* α-cristobalite SiO2(101) surface with 4.9 single silanol groups/nm², reaction O-H* + SiI4 → O-SiI3* + HI (first ligand exchange), 1.63 nm² supercell: rev-vdW-DF2//r²SCAN+rVV10 (remark: r2SCAN+rVV10 missed its lab check on barriers) activation energy Ea measured from the adsorbed state 1.03 eV, ΔETS (vs. separated reactants) 0.43 eV, E(TS) − E(adsorbed products) 1.21 eV, overall activation energy (maximum energy increase from any state to any later state, including desorption) 1.03 eV